{"compound": "AgAlTeSe", "space_group": "#24", "method": "r2SCAN+rVV10", "mean force-constant self-term for Ag [N/m]": 48, "mean force-constant self-term for Al [N/m]": 153, "mean force-constant self-term for Te [N/m]": 131, "mean force-constant self-term for Se [N/m]": 126}
{"compound": "CuScHfSe4", "space_group": "#74", "system": "hole carriers", "method": "HSE06 with spin–orbit coupling", "peak thermoelectric power factor per relaxation time at 300 K [×10¹⁰ W/(m K² s)]": 4.7, "peak thermoelectric power factor per relaxation time at 600 K [×10¹⁰ W/(m K² s)]": 14, "peak thermoelectric power factor per relaxation time at 900 K [×10¹⁰ W/(m K² s)]": 30}
{"compound": "Ca6P3N", "space_group": "#148", "system": "absolute temperature 600 K", "method": "r2SCAN+rVV10", "phonon frequency below which 50% of the heat is carried for a grain size of 100 nm [cm^-1]": 54, "phonon frequency below which 90% of the heat is carried for a grain size of 100 nm [cm^-1]": 161}
{"compound": "PON", "space_group": "I212121", "system": "holes", "method": "HSE06 with spin–orbit coupling", "thermoelectric power (TEP) at 600 K with doping of 1e+18 per cubic centimetre [μV K⁻¹]": 683, "thermoelectric power (TEP) at 600 K with doping of 1e+19 per cubic centimetre [μV K⁻¹]": 485, "thermoelectric power (TEP) at 600 K with doping of 1e+20 per cubic centimetre [μV K⁻¹]": 290, "thermoelectric power (TEP) at 600 K with doping of 1e+21 per cubic centimetre [μV K⁻¹]": 123}
{"compound": "LaMgFeSnO6", "space_group": "#7", "method": "r2SCAN+U and HSE06", "frequency ω of the strongest infrared-active mode [cm^-1]": 228, "integrated intensity of the strongest infrared absorption band [km/mol]": 710, "IR intensity summed over all modes [km/mol]": 9185, "max. polar LO freq. [cm^-1]": 733}
{"compound": "Cs4PbCl6", "space_group": "#167", "system": "conduction electrons", "method": "r2SCAN with spin–orbit coupling", "remark": "The electrons are so heavy that they may hop rather than move in bands, which the calculation assumes", "thermoelectric power (TEP) at 600 K with doping of 1e+18 per cubic centimetre [μV K⁻¹]": -720, "thermoelectric power (TEP) at 600 K with doping of 1e+19 per cubic centimetre [μV K⁻¹]": -521, "thermoelectric power (TEP) at 600 K with doping of 1e+20 per cubic centimetre [μV K⁻¹]": -322, "thermoelectric power (TEP) at 600 K with doping of 1e+21 per cubic centimetre [μV K⁻¹]": -110}
{"compound": "Ca4Ni3C5", "space_group": "#12", "method": "HSE06 with spin–orbit coupling", "undoped electrical conductivity over relaxation time along the best-conducting direction at 300 K [×10¹⁸ per Ω m s]": 80, "undoped electrical conductivity over relaxation time along the best-conducting direction at 600 K [×10¹⁸ per Ω m s]": 80, "undoped electrical conductivity over relaxation time along the best-conducting direction at 900 K [×10¹⁸ per Ω m s]": 82, "undoped σ/τ along the second-best conducting axis at 300 K [×10¹⁸ per Ω m s]": 39, "undoped σ/τ along the second-best conducting axis at 600 K [×10¹⁸ per Ω m s]": 40, "undoped σ/τ along the second-best conducting axis at 900 K [×10¹⁸ per Ω m s]": 42}
{"compound": "Y2IrO6", "space_group": "#14", "method": "r2SCAN and HSE06", "ε_∞": 5.13, "ε_0 − ε_∞": 10.9, "index of refraction": 2.26, "optical anisotropy Δn": 0.068, "below-gap reflectance": 0.150, "α_el [Å³ per formula unit]": 16.2}
{"compound": "Nd3RuO7", "space_group": "Amm2", "method": "r2SCAN meta-GGA", "u_rms(O) along a at 298 K [angstrom]": 0.082, "rms displacement of O along the b axis at 298 K [angstrom]": 0.095, "rms displacement of O along c at 298 K [angstrom]": 0.127}
{"compound": "Li2RhIn", "space_group": "#216", "method": "r2SCAN meta-GGA", "dν/dP of the highest-wavenumber mode [cm-1/GPa]": 6.0, "−∂ln ν/∂ln V for the topmost phonon mode": 1.22, "lowest Grüneisen parameter among modes from 50 cm-1 upward": 1.22, "volumetric elastic modulus [GPa]": 78}
{"compound": "K2ZnF4", "space_group": "#139", "system": "hole carriers", "method": "HSE06 with spin–orbit coupling", "peak thermoelectric power factor per relaxation time at 300 K [×10¹⁰ W/(m K² s)]": 8.4, "peak thermoelectric power factor per relaxation time at 600 K [×10¹⁰ W/(m K² s)]": 32, "peak thermoelectric power factor per relaxation time at 900 K [×10¹⁰ W/(m K² s)]": 50}
{"compound": "CdGa4P4S", "space_group": "#160", "system": "conduction electrons", "method": "r2SCAN with spin–orbit coupling", "thermoelectric power (TEP) at 600 K with doping of 1e+18 per cubic centimetre [μV K⁻¹]": -630, "thermoelectric power (TEP) at 600 K with doping of 1e+19 per cubic centimetre [μV K⁻¹]": -433, "thermoelectric power (TEP) at 600 K with doping of 1e+20 per cubic centimetre [μV K⁻¹]": -242, "thermoelectric power (TEP) at 600 K with doping of 1e+21 per cubic centimetre [μV K⁻¹]": -87}